Computed values

Cr3Si-type PtMo3, substitutional copper on the platinum site, site fraction 1/8 / DFT (PBEsol) / substitution energy E_sub: 0.90 eV
ordered PdIn0.5Al0.5 (P4/mmm, No. 123) / r2SCAN+SOC (remark: doubtful) / average electron speed at the Fermi level: 8.538 10⁵ m/s
ReTl2Br6 (C2/m, No. 12), nanosheet, 2 layers thick / SCAN (remark: not the ground state) / net magnetic moment μ: 0.33 μB per atom
anti-CdI2-type Ti2O (P-3m1) / HISS / electronic DOS in a window of about ±0.4 eV centered on the Fermi energy: 0.236 states/eV per atom
Mg6Ca3SbP2As3 (P31m, No. 157) / r2SCANh / calculated electronic band gap: 2.06 eV
PtCoFe2La2B4 (C222, No. 21) / r2SCAN meta-GGA / ΔEf: -0.40 eV atom⁻¹
MnSr2O3F (P4/nmm, No. 129), (100) slab, 5.7 Å thick / r2SCAN+rVV10 (remark: not the ground state) / electronic DOS in a window of about ±0.2 eV centered on the Fermi energy: 0.107 states/eV per atom / electron spin polarization in an energy window around EF: 100 % / highest spin magnetic moment among all atomic sites: 3.417 μ_B
eta2-CuAl (C2/m, No. 12) / AM05 / electronic DOS in a window of about ±0.4 eV centered on the Fermi energy: 0.205 states/eV per atom
MoTi2Zr (P4/mmm, No. 123), substitutional tungsten on the titanium site, site fraction 1/16 / PBEsol+DMFT / maximum long-time d-shell magnetic moment in the paramagnetic phase: 0.192 μ_B / highest instantaneous on-site magnetic moment of the d electrons: 1.758 μ_B
ZnNaKO2 (C2/c, No. 15), (001) slab, 4.4 Å thick / HSE06 hybrid DFT / calculated minimum direct band gap: 3.050 eV
Sn3Zr2S10 (P-3m1, No. 164), substitutional indium on the tin site (site 2 of 2), site fraction 1/9 / r2SCAN+D3(BJ) / substitution energy E_sub: 0.80 eV
ZrNiGe (P4/nmm) / PET-OMat-S (machine-learned potential) / ΔEf: -0.74 eV atom⁻¹
TaHfSe2Te2 (Cm, No. 8) / r2SCAN+rVV10 / unit-cell edge length a: 14.59 Å / b lattice parameter: 3.706 Å / lattice parameter c: 6.441 Å / interaxial angle β in the conventional cell: 116.1 deg
ZrTeS4, substitutional antimony on the sulfur site (next to 2 Te and 1 Zr) in a sheet, site fraction 1/48 / DFT (PBEsol) (remark: doubtful) / WF: 5.90 eV
HgZn3STe3 (P3m1), (11-20) surface, 6.4 Å film / BEEF-vdW / VBM depth below vacuum: 5.63 eV
Ag3Ca4Ge (R-3m, No. 166), neutral boron at an interstitial site, simulation box of 32 atoms / HSE06 hybrid DFT / electronic DOS in a window of about ±0.4 eV centered on the Fermi energy: 0.379 states/eV per atom
Zr3S (Cmcm), P substituting for S, 1 in 6 / DFT-LDA / electronic DOS in a window of about ±0.4 eV centered on the Fermi energy: 0.766 states/eV per atom
Sc3PdO (Cmcm), N substituting for O, 1 in 6 / HSE06 hybrid DFT / substitution energy E_sub: 2.18 eV
Al5Sb3Se3 (Pmm2, No. 25) / DFT (PBEsol) / calculated maximum bandgap in the neighbourhood of the Fermi energy: 0.650 eV / calculated energy of the lowest unoccupied state relative to the highest occupied state: 0.650 eV
Ga2RhMg3 (Immm, No. 71), (010) slab, 8.8 Å thick / BEEF-vdW (remark: doubtful: it includes the strain energy of another functional's geometry) / surface energy: 0.92 J/m^2
Ti3WC4 (I4/mmm, No. 139), substitutional rhenium on the tungsten site, site fraction 1/4 / DFT (PBEsol) / electronic DOS in a window of about ±0.4 eV centered on the Fermi energy: 0.287 states/eV per atom
MgBi2O6 (P42/mnm), (001) surface, 14.7 Å film / r2SCAN meta-GGA / surface energy: 1.70 J/m^2
In4Au3Sb2 (Immm, No. 71), (010) slab, 9.4 Å thick / HISS / electronic DOS in a window of about ±0.2 eV centered on the Fermi energy: 0.306 states/eV per atom
chalcopyrite InCuS2, substitutional thallium on the indium site, Tl doping level: 25% / r2SCAN meta-GGA / unit-cell edge length a: 5.550 Å / lattice parameter c: 11.17 Å / average bond length at the dopant site (4 nearest neighbors): 2.580 Å / ΔV_atom/V_atom: 1.353 %